DFT results

Crystal, Space group, Method, Result
Ba5Pt2Zn5, "C2/m, monoclinic", DFT-r2SCAN, ρλ product along the least favorable axis 32.3 ×10⁻¹⁶ Ω m²
Sr6In2P, P21/c, DFT-r2SCAN, ρλ product along the least favorable axis 167 ×10⁻¹⁶ Ω m²; transport spin polarization 31 %
Y4Ni2Pd, "I-42d, tetragonal", DFT-r2SCAN, ρλ product along the least favorable axis 39.8 ×10⁻¹⁶ Ω m²
LaCe3Ac4N8, "R-3m, rhombohedral", DFT-r2SCAN, ρλ product along the least favorable axis 39.2 ×10⁻¹⁶ Ω m²; transport spin polarization -51 %
Ca2Pd3Ga5, "Ibam, orthorhombic", DFT-r2SCAN, ρλ product along the least favorable axis 24.6 ×10⁻¹⁶ Ω m²
SrInGe, "C2/m, monoclinic", DFT-r2SCAN, ρλ product along the least favorable axis 81.5 ×10⁻¹⁶ Ω m²
La6Ir2Se3S, "C2/m, monoclinic", r2SCAN+rVV10, ρλ product along the least favorable axis 56.5 ×10⁻¹⁶ Ω m²
La3Rh7Zn2, "R-3m, rhombohedral", DFT-r2SCAN, ρλ product along the least favorable axis 88.7 ×10⁻¹⁶ Ω m²
ScZr2Ni9, "R-3m, rhombohedral", DFT-r2SCAN, ρλ product along the least favorable axis 18.4 ×10⁻¹⁶ Ω m²; transport spin polarization -2 %
CaIrCu, "Imma, orthorhombic", DFT-r2SCAN, ρλ product along the least favorable axis 21.9 ×10⁻¹⁶ Ω m²; transport spin polarization 5 %
Y2Pt8Sb, "Amm2, orthorhombic", DFT-r2SCAN, ρλ product along the least favorable axis 35.1 ×10⁻¹⁶ Ω m²
MgPdAu4, "C2/m, monoclinic", DFT-r2SCAN, ρλ product along the least favorable axis 12.3 ×10⁻¹⁶ Ω m²